Computed values

HSE06 run on Mg3Ga, (111) film, about 12 Å thick, with Al for the outermost Ga finished: work function = 3.8 eV
HSE12s+SOC run on tetragonal YScRuAg(110) surface (P4mm), 7.0 Å slab finished: work function = 3.6 eV
r²SCAN run on tetragonal Ta2Sn(001) surface (I4/mmm), 9.0 Å slab finished: work function = 4.0 eV
MS1 run on SrAuP, (100) slab, ~8 Å thick, indexed on the ordered crystal's axes finished: work function = 3.1 eV
PBEsol run on ferberite (ferrous tungstate) (P2/c), (001)-oriented surface, 7.4 Å slab finished: work function = 5.8 eV
LDA run on TiPt2, (010) slab, around 8 Å in thickness finished: work function = 4.8 eV
PBEsol run on triclinic Mg4In5Ga(100) surface (P-1), 10.2 Å slab finished: work function = 3.8 eV
HSE06 run on Ca2Fe2Ge2N (C2/m), (010) surface, 9.8 Å film finished: work function = 3.7 eV
r²SCAN run on hexagonal CuIn(10-10) surface (P6/mmm), 15.3 Å slab finished: work function = 4.4 eV
PBEsol run on tetragonal V4MoMn5(101) surface (P4/mmm), 11.2 Å slab (remark: doubtful: the cell isn't fully relaxed) finished: work function = 4.0 eV
PBEsol run on Pd4Au3, (001) film, about 10 Å thick ({110} on the underlying cubic axes), with Pt for the outermost Pd finished: work function = 5.3 eV
r²SCAN run on trigonal Rh2Pt7(10-10) surface (P-31m), 12.4 Å slab finished: work function = 5.1 eV